DFT results

[MS1] CaPd2P2 (P2/m), neutral Ca vacancy, 30-atom cell, from the pure elements (remark: doubtful: it includes the strain energy of another functional's geometry): ΔE_f = 2.80 eV
[r2SCAN+D3(BJ)-ATM] Ge2 Hf1 O8 Ti1 (Imm2, no. 44), neutral H at an interstitial site, 24-atom cell, from the pure elements (remark: doubtful: it includes the strain energy of another functional's geometry): ΔE_f = 0.47 eV
[MACE-MPA-0 (machine-learned potential)] Ge1 O8 Sn6 (P6_3mc, no. 186), neutral O vacancy (site 1 of 4), 30-atom cell, from the pure elements: ΔE_f = 3.96 eV
[r2SCAN+D3(BJ)-ATM] rubidium copper chloride RbCuCl3 (I4/mmm, no. 139), neutral Cl-on-Cu antisite defect (4-fold site), 30-atom cell, from the pure elements (remark: doubtful: it includes the strain energy of another functional's geometry): ΔE_f = 2.17 eV